Computed values

compound  system  functional  remark  shortest hafnium–oxygen distance, from the molecule to the surface [angstrom]  shortest oxygen–hafnium distance, from the molecule to the surface [angstrom]  Δd_max(Hf–O)/d_0 upon adsorption [%]  total Bader charge of the adsorbed molecule [e]
bare a-HfO2  tetrakis(tert-butoxo)hafnium adsorbed, A = 1.19 nm² per cell  r2SCAN+rVV10  crowded by its periodic images; one patch of a glass that a learned potential made  1.96  2.18  18  -0.03